DFT results

* Ca3PbF8 (Pm-3m): PBEsol cell volume per atom 14 Å³/atom